Simulation summary

Q: What does r²SCAN give for B2 RuSi?
A: The current spin polarisation (positive for majority spin) is 0.00 %, the minimum directional plasma frequency is 5.69 eV, the maximum plasma frequency over all directions is 5.69 eV, the ρ0λ is 18.1 10⁻¹⁶ Ω m², the ρλ along the best axis is 18.1 10⁻¹⁶ Ω m² and the resistivity scaling figure of merit ρ0 × λ (worst axis) is 18.1 10⁻¹⁶ Ω m².

Q: What does r²SCAN give for Ge₆N₈Sr (Imm2)?
A: The shear modulus μ is 73 GPa and the elastic modulus is 181 GPa.

Q: What does r²SCAN give for Cs₄F₈KO₄VW (Pmm2)?
A: The mass density is 4.54 g/cm^3, the energy above the convex hull of competing phases is 23 meV/atom and the cohesive energy per atom is 4.72 eV/atom.

Q: What does r²SCAN give for CaMg2Zr3N6 (R3m)?
A: The V/N is 12.9 Å³/atom.